First-principles data

We ran DFT-r2SCAN on ScP on 4H-SiC(0001̄) and found that its areal energy density of the interface is 2.03 J/m².
When Er₃Si₅ on Si(001), with Sr segregated at the interface is calculated with DFT-r2SCAN, the areal energy density of the interface is 0.67 J/m².
When YCu₅ on CdZnTe₂(001) is calculated with DFT-r2SCAN, the areal energy density of the interface is -0.17 J/m².
We ran DFT-r2SCAN on PdSn₄ on GaN(0001) and found that its areal energy density of the interface is 1.18 J/m².